DFT results

| Formula | Space group | Functional | Cell volume per atom [Å³ per atom] |
|---|---|---|---|
| Au$_{3}$SbTe | R3m | r²SCAN+rVV10 | 27.4 |
| Hf2FeRu | P4/mmm | DFT-r2SCAN | 16.2 |
| Sr$_{5}$Pb$_{3}$ZnO$_{12}$ | P$\bar{6}$2m | DFT-r2SCAN | 15.2 |
| Ta$_{2}$Co$_{2}$Ir | P4/mbm | DFT-r2SCAN | 14.0 |